Tl3Ce2ZrSe6 (C2/m) | r2SCAN+rVV10 | formation energy: -1.41 eV per atom